Computed values

[DFT-r2SCAN] monoclinic Mg1 O6 V2 (C2/c, No. 15), substitutional indium on the magnesium site, on 1 of 4 sublattice sites: substitution energy = 3.24 eV
[MS0] orthorhombic Ag1 Ba1 Mg1 (Pnma, No. 62), substitutional lead on the magnesium site, on 1 of 8 sublattice sites (remark: doubtful: it includes the strain energy of another functional's geometry): substitution energy = -0.84 eV
[optB88-vdW] Li4BaAs2 (R-3m), Si substituting for As, 1 in 14 (remark: doubtful: it includes the strain energy of another functional's geometry): substitution energy = 2.78 eV
[r²SCAN+SOC] Cu3SbSe4 (I-42m), Pd substituting for Sb, 1 in 4 (remark: doubtful: it includes the strain energy of another functional's geometry): substitution energy = 0.33 eV
[DFT-PBEsol] tetragonal Cr2 In1 Te4 (I4_1/amd, No. 141), substitutional tin on the chromium site, on 1 of 8 sublattice sites: substitution energy = -0.04 eV
[DFT-PBEsol] triclinic Mo3 Ta1 (P-1, No. 2), substitutional niobium on the molybdenum site (site 3 of 4), on 1 of 24 sublattice sites: substitution energy = 0.05 eV
[DFT-r2SCAN] hexagonal N1 Si1 Ti2 (P6_3/mmc, No. 194), substitutional tin on the silicon site, on 1 of 8 sublattice sites: substitution energy = 0.98 eV
[DFT-PBEsol] trigonal Lu1 Pd1 Sn1 (P31m, No. 157), substitutional yttrium on the lutetium site, on 1 of 9 sublattice sites: substitution energy = -0.20 eV
[DFT-PBEsol] monoclinic Hf1 Mo1 Pt4 Si6 (Pm, No. 6), substitutional aluminum on the silicon site (next to 2 Hf, 2 Mo and 2 Pt), on 1 of 12 sublattice sites: substitution energy = 0.71 eV
[DFT-HSE06] orthorhombic Mg1 O6 W2 (Pmn2_1, No. 31), substitutional nitrogen on the oxygen site (site 1 of 4), on 1 of 24 sublattice sites: substitution energy = 2.23 eV
[GAM] monoclinic Ge1 Si2 Sn3 (Cm, No. 8), substitutional lead on the tin site (site 2 of 6), on 1 of 18 sublattice sites (remark: doubtful: it includes the strain energy of another functional's geometry): substitution energy = 0.81 eV
[BEEF-vdW] pyrite-type SnO2 (Pa-3), Te substituting for Sn, 1 in 8 (remark: doubtful: it includes the strain energy of another functional's geometry): substitution energy = 2.37 eV
[DFT-PBEsol] tetragonal Al1 Ca2 Zn7 (P-4m2, No. 115), substitutional scandium on the calcium site, on 1 of 8 sublattice sites: substitution energy = 0.11 eV
[DFT-r2SCAN] tetragonal Cl1 Na3 O4 W1 (P4/nmm, No. 129), substitutional phosphorus on the oxygen site, on 1 of 16 sublattice sites: substitution energy = 5.82 eV
[AM05] rhombohedral Mo7 W1 (R-3m, No. 166), substitutional niobium on the molybdenum site (site 1 of 3), on 1 of 28 sublattice sites (remark: doubtful: it includes the strain energy of another functional's geometry): substitution energy = -0.39 eV
[r²SCAN+rVV10] monoclinic Fe1 Ni1 Se4 (C2/m, No. 12), substitutional manganese on the nickel site, on 1 of 6 sublattice sites: substitution energy = -0.91 eV
[PET-OMat-S (machine-learned potential)] tetragonal Ag5 Mg1 Sc4 (P4/mmm, No. 123), substitutional hafnium on the scandium site (site 2 of 2), on 1 of 16 sublattice sites: substitution energy = 0.84 eV
[DFT-HSE06] monoclinic Al2 As3 Ga3 P2 (C2, No. 5), substitutional iron on the gallium site (next to 3 As and 1 P), on 1 of 9 sublattice sites: substitution energy = 1.36 eV
[GAM] orthorhombic O3 Pb1 Zr1 (Imma, No. 74), substitutional niobium on the zirconium site, on 1 of 6 sublattice sites (remark: doubtful: it includes the strain energy of another functional's geometry): substitution energy = 3.00 eV
[DFT-r2SCAN] hexagonal Ca1 P4 Ru6 (P-6m2, No. 187), substitutional selenium on the phosphorus site (9-fold site), on 1 of 12 sublattice sites: substitution energy = 2.18 eV
[DFT-HSE06] beta-TeO3, substitutional calcium on the tellurium site, on 1 of 8 sublattice sites (remark: doubtful: it includes the strain energy of another functional's geometry): substitution energy = 4.73 eV
[DFT (LDA)] trigonal Pt1 Rh1 Sr6 (P-31c, No. 163), substitutional aluminum on the platinum site, on 1 of 4 sublattice sites (remark: doubtful: it includes the strain energy of another functional's geometry): substitution energy = 2.40 eV
[DFT-HSE06] monoclinic Al5 Mo1 (C2/c, No. 15), substitutional silicon on the molybdenum site, on 1 of 6 sublattice sites: substitution energy = 3.83 eV
[DFT-PBEsol] ferroelectric LiNbO3 (R3c, No. 161), substitutional germanium on the niobium site, on 1 of 8 sublattice sites: substitution energy = 6.23 eV
[DFT-r2SCAN] hexagonal As4 Rh6 Sc1 (P-6m2, No. 187), substitutional antimony on the arsenic site (9-fold site), on 1 of 12 sublattice sites: substitution energy = 0.45 eV
[r²SCAN+SOC] V6PtGa (Pm-3), Sn substituting for Ga, 1 in 4: substitution energy = 0.88 eV
[MACE-MPA-0 (machine-learned potential)] orthorhombic Sc3 Se2 (Pnma, No. 62), substitutional tungsten on the scandium site (site 2 of 3), on 1 of 24 sublattice sites: substitution energy = 3.02 eV
[DFT-HSE06] rhombohedral C2 Hf1 W2 (R-3m, No. 166), substitutional silicon on the carbon site, on 1 of 14 sublattice sites: substitution energy = 2.66 eV
[DFT-r2SCAN] tetragonal Li1 Rb1 Te1 (P4/nmm, No. 129), substitutional cesium on the rubidium site, on 1 of 16 sublattice sites: substitution energy = 0.03 eV
[DFT (LDA)] chalcopyrite AgGaSe2 (I-42d), Ru substituting for Ga, 1 in 10 (remark: doubtful: it includes the strain energy of another functional's geometry): substitution energy = 2.78 eV
[DFT (LDA)] monoclinic Mg1 O3 Zn2 (P2_1/m, No. 11), substitutional lithium on the zinc site (site 2 of 2), on 1 of 8 sublattice sites (remark: doubtful: it includes the strain energy of another functional's geometry): substitution energy = 0.22 eV
[PET-MAD-S 1.6 (machine-learned potential)] orthorhombic Cd2 Hg1 Se3 (Imm2, No. 44), substitutional arsenic on the mercury site, on 1 of 5 sublattice sites: substitution energy = 1.42 eV